First-principles data

orthorhombic ZrVMo (211) in #74 was studied in r²SCAN, where its γ_surf equals 2.44 J m⁻².
Within r²SCAN, the (011) surface of Ti10Ga3Sb3 in Fmm2 is found to have a γ_surf of 1.76 J m⁻².
Within PBEsol+DMFT at 600 K with a fixed double counting, paramagnetic, D019 Mn₃Ge is found to have a DMFT bandgap Eg in the PM phase of 0.0 eV, a largest DMFT instantaneous local moment m_inst along the spin quantisation axis of 3.22 μB and a largest long-lived local moment along one axis in paramagnetic DMFT of 2.85 μB. In experiments on Mn3Ge (phase not stated), the band gap is 0 eV (a metal, no gap).
Within r2SCAN+rVV10, monoclinic PbI₂Cl₂ in #15 is found to have an enthalpy of formation of -0.55 eV per atom.
Within diffusion Monte Carlo on cohesion (with LDA's fixed nodes, against r2SCAN+rVV10), MgAl2Te4 in I-4 is found to have a DMC correction to E_coh of -0.07 eV per atom.
Within r²SCAN, monoclinic Sr₂SiS₄ (010) in #11 is found to have a γ_surf of 0.38 J m⁻².
Within r²SCAN, cubic Ti₂MnRh (211) in #225 (no spin) is found to have a work function φ of 3.66 eV.
CuGaGeS4 in I-4 was studied in r2SCAN+rVV10, where its shear modulus G equals 35 GPa and its elastic modulus equals 86 GPa.